formula; space group; method; result
monoclinic GdAg₃P₂S₈; C2/c, #15; DFT-r2SCAN; magnetization 0.26 T
monoclinic K₃La₂CeO₆; C2/m, #12; r2SCAN+U; magnetization 0.053 T
orthorhombic CaFe₂O₂(PO₄)₂; Fddd, #70; r2SCAN+U; "magnetization 0.57 T; spin polarization P at the Fermi energy 100 %"
TaNb6Ru5; Cmmm; DFT-r2SCAN; "magnetization 0.032 T; spin polarization P at the Fermi energy 20 %"
K3Ce3HfS8; R-3m; r2SCAN+rVV10; magnetization 0.027 T
triclinic Li₂SrNpBr₈; P1̄, #2; r2SCAN+U; magnetization 0.086 T
Ba6SrIr; C2/c; DFT-r2SCAN; "magnetization 0.021 T; spin polarization P at the Fermi energy -11 %"
MnF3·3H2O; P21/c; r2SCAN+U+rVV10; magnetization 0.38 T
orthorhombic TlIr₂F₁₁; Ibam, #72; DFT-r2SCAN; magnetization 0.19 T
CeOI; P4/nmm; r2SCAN+rVV10; magnetization 0.15 T
rhombohedral Zr₂RhZn₃; R3̄m, #166; DFT-r2SCAN; "magnetization 0.17 T; spin polarization P at the Fermi energy 9 %"
Ac2MgCrO6; P21/c; r2SCAN+U; magnetization 0.19 T
monoclinic K₂MgUTe₄; P2/m, #10; r2SCAN+rVV10; "magnetization 0.085 T; spin polarization P at the Fermi energy 100 %"
Ca2Co2O5; Ima2; r2SCAN+U; "magnetization 0.22 T; spin polarization P at the Fermi energy -79 %"
CsFePdF6; P312; r2SCAN+U; magnetization 0.20 T
La8Ge3Sb3; C2; r2SCAN+rVV10; "magnetization 0.051 T; spin polarization P at the Fermi energy 12 %"
rhombohedral K₃Ce₃MgS₈; R3̄m, #166; r2SCAN+rVV10; "magnetization 0.028 T; spin polarization P at the Fermi energy 100 %"
rhombohedral CaCoF₆; R3̄, #148; r2SCAN+U; magnetization 0.11 T
monoclinic Fr₅AmO₆; C2/m, #12; DFT-r2SCAN; magnetization 0.077 T
trigonal Sr₃Ni₂PuO₉; P3̄m1, #164; r2SCAN+U; "magnetization 0.24 T; spin polarization P at the Fermi energy 100 %"
cubic Cs₄NaMn₃Br₁₂; Im3̄m, #229; r2SCAN+U+rVV10; "magnetization 0.26 T; spin polarization P at the Fermi energy 100 %"
trigonal NiVTe; P3̄m1, #164; r2SCAN+rVV10; "magnetization 0.026 T; spin polarization P at the Fermi energy 42 %"
Rb2SrPaS4; P2/m; r2SCAN+rVV10; magnetization 0.049 T
LaEu3Al8; R3m; DFT-r2SCAN; "magnetization 0.32 T; spin polarization P at the Fermi energy 12 %"